Simulation summary

Within LAK ΔSCF on r²SCAN geometries, the nearest metal to an H on metal at an O vacancy holding one H (charge -1; with two electrons trapped on metals) in amorphous InGaZnO4 of low density (5.53 g/cm³) (remark: not checked against measurements; a learned potential made the glass; without the cell's charged background, about 0.2 eV higher per unit of positive charge; some sites may ionize in a larger cell; most sites include a lasting rearrangement of the glass; most sites are probably less stable than at charge +1) is found to have a core-level Zn 2p binding-energy shift (relative to its element's mean in the defect-free film, mean over 5 sites where that is Zn) of 0.20 eV, a core-level Zn 2p binding-energy shift (relative to its element's mean in the defect-free film, lowest of 5 sites where that is Zn) of -0.12 eV and a core-level Zn 2p binding-energy shift (relative to its element's mean in the defect-free film, highest of 5 sites where that is Zn) of 0.44 eV.